Calculated properties

Task: estimate the HSE06 result for the perite PbBiO2Cl (110) surface (thickness t = 10.2 Å).
Answer: ionization potential 5.94 eV

Task: estimate the r²SCAN result for the HfTiSi2O8 (010) surface in #71 (thickness t = 9.4 Å).
Answer: computed Eg^dir 1.292 eV

Q: What does HISS give for a sheet of CaMnCl4?
A: The computed max. energy gap near EF is 6.196 eV, the computed energy of the lowest unoccupied state relative to the highest occupied state is 6.196 eV and the max. atomic spin moment ms is 4.666 Bohr magnetons.

Q: What does r²SCAN give for P substituting for N in CaCo2Si2N in I4/mmm (1 in 5)?
A: The cell parameter a is 3.755 Å, the c-axis lattice parameter is 12.00 Å, the ⟨dNN⟩ (dopant site, 2-fold coordination) is 2.184 Å and the relative variation of the volume per atom is 4.445 %.

Task: estimate the GAM result for Bi substituting for Ge (site 2 of 3) in BaSrGe3 in C2/c (1 in 18).
Answer: density of states N(E) averaged over approximately EF ± 0.4 eV 0.481 states/eV per atom

Q: What does SOGGA11 give for Ba2PdAu3Ga4 in P-4m2?
A: The density of states N(E) averaged over approximately EF ± 0.4 eV is 0.527 states/eV per atom.

Q: What does HSE06 give for the (100) surface of AuAg8 in I4/mmm (4.3 Å film) (remark: doubtful: it includes the strain energy of another functional's geometry)?
A: The E_surf is 0.91 J m-2.

Task: estimate the HSE06 result for a Va_Rb (q = 0) center in Rb2Cd2OSe2 in #12 (supercell size: 28 atoms, reference: pure elements) (remark: doubtful: it includes the strain energy of another functional's geometry).
Answer: formation energy 3.68 eV

Q: What does r²SCAN give for the (11-20) surface of Ta2VC2 in R-3m (4.6 Å film)?
A: The nearest-neighbor distance averaged over all atoms is 2.029 Å, the height difference between the highest and lowest nuclei in the film is 3.054 Å and the minimum atomic pair distance r_min is 1.977 Å.

Q: What does TASK give for PbB2O3F2 in P31m (remark: doubtful)?
A: The reciprocal of the direction-averaged inverse hole effective mass is 1.825 m_0.

Task: estimate the PBEsol result for a (100) film of Ti2C (about 10 Å thick, with Ta for the outermost Ti).
Answer: density of states N(E) averaged over approximately EF ± 0.2 eV 0.785 states/eV per atom

Task: estimate the HSE06 result for the Hf2CuIn (100) surface in #139 (thickness t = 8.8 Å).
Answer: vacuum work function 4.09 eV

Q: What does AM05 give for ScZr3S in #221?
A: The density of states N(E) averaged over approximately EF ± 0.4 eV is 0.917 states/eV per atom.

Task: estimate the BEEF-vdW result for Na3FeSiCO7 in #11 (remark: not the ground state).
Answer: net magnetization 0.38 μ_B/atom

Task: estimate the MACE-MPA-0 (machine-learned potential) result for K2IBr3 in C2/m.
Answer: formation enthalpy -1.36 eV/atom

Task: estimate the HSEsol result for TiMoS2SeTe in #6.
Answer: computed electronic band gap 0.00 eV

Q: What does r²SCAN give for a Pb_Y center in YAlN2 in #33 (substitution level 1/8)?
A: The net spin magnetization integrated over the cell is 1 Bohr magnetons and the max. atomic spin moment ms is 0.243 Bohr magnetons.

Task: estimate the HISS result for Pt16Au2Ag9 in #12 (widely separated impurity pair) (remark: doubtful: it includes the strain energy of another functional's geometry).
Answer: pair binding energy (negative = bound) 0.028 eV

Q: What does MACE-MPA-0 (machine-learned potential) give for a neutral Zn vacancy (site 2 of 3) in CaMg2Zn9 in C2/m (36-atom cell, from the pure elements)?
A: The formation energy is 0.46 eV.

Q: What does PET-OMat-S+D3(BJ) (machine-learned potential) give for Mo2S3Se in Pmc21?
A: The average volume per atom is 18.0 Å3/atom.

Q: What does r2SCAN+SOC give for Ca2ScRh7P3 in #119?
A: The density of states N(E) averaged over approximately EF ± 0.4 eV is 0.570 states/eV per atom.

Task: estimate the PBEsol result for Cr2Mn3Al in P4/mmm.
Answer: cell parameter a 2.796 Å, c-axis lattice parameter 8.507 Å, crystal density 7.383 g/cm3, nearest-neighbor distance averaged over all atoms 2.390 Å and minimum atomic pair distance r_min 2.344 Å

Task: estimate the BEEF-vdW result for TiNb4Mo5 in #123 (remark: doubtful: it includes the strain energy of another functional's geometry).
Answer: formation enthalpy -0.11 eV/atom

Task: estimate the BEEF-vdW result for TiMnCu4Ga2 in #123.
Answer: density of states N(E) averaged over approximately EF ± 0.4 eV 0.382 states/eV per atom, electron spin polarization in an energy window around EF 5.40 % and max. atomic spin moment ms 3.537 Bohr magnetons